DFT results

Crystal  Space group  Case  Method  Calculated energy band gap [eV]  experimental value
MoGaO₄  I4₁md, #109  (110) face, 6.9 Å thick layer  HSE06  1.13  -
MoCr  -  (010) film, ~11 Å slab cut parallel to {110} of the cubic parent structure, with Ta occupying the outermost Cr sites  PBEsol  0.00  -
RbSmSe2  R-3m  -  HSE06  0.00  -
Zr3ZnO  Cmcm  (110) surface, 12.9 Å film  r2SCAN  0.00  -
scheelite-type BaMoO₄  I4₁/a, #88  (001) face, 6.3 Å thick layer  HSE06  5.66  bulk BaMoO4 (scheelite, I41/a): optical gap 4.47 eV (powder, ball-milled 30 min at 850 rpm, crystallite size 27 nm, UV-Vis absorption)
LaNiSiN  P4/nmm, #129  -  r2SCAN  0.00  -
ilmenite-type ZnGeO₃  -  -  r2SCAN  3.13  -
CsRb₃C₄O₄  Amm2, #38  -  MS-B86bl  2.66  -
BaCaCdAs₂  Cmc2₁, #36  (110) face, 8.6 Å thick layer  HSE06  1.35  -
Na₂ScO₆I  R-3, #148  (11-20) face, 5.5 Å thick layer  r2SCAN  1.93  -
Y₉Al₃SO₂  P-3m1, #164  -  HSE06  0.00  -
BiSF  P6₃mc, #186  (11-20) face, 4.0 Å thick layer  HSE06  3.33  -